DFT results

At the DFT-r2SCAN level, Pd5GaI2 (palladium gallium iodide) (space group I4/mmm, #139) shows a total magnetic moment per atom of 0.00 μB/atom. At the DFT-PBEsol level, La2Y (space group I4/mmm) shows a total magnetic moment per atom of 0.00 μB/atom. At the HSE06+D3 level, phosphorus trifluoride (PF3) (space group Cm, #8) shows a total magnetic moment per atom of 0.00 μB/atom. According to DFT-r2SCAN, Sr2TmTaO6 (strontium thulium tantalum oxide) (space group P21/c, #14) (remark: 4f moments left out) has a total magnetic moment per atom of 0.00 μB/atom. According to r²SCAN+rVV10, gallium antimonide (GaSb) (space group Pbcm, #57) has a total magnetic moment per atom of 0.00 μB/atom. At the DFT-r2SCAN level, K3La2O4 (potassium lanthanum oxide) (space group P-3m1, #164) shows a total magnetic moment per atom of 0.00 μB/atom. At the DFT-r2SCAN level, NaF3 (sodium fluoride) (space group P-3, #147) shows a total magnetic moment per atom of 0.00 μB/atom. At the r²SCAN+rVV10 level, PbZr4S7 (lead zirconium sulfide) (space group R-3m, #166) shows a total magnetic moment per atom of 0.00 μB/atom.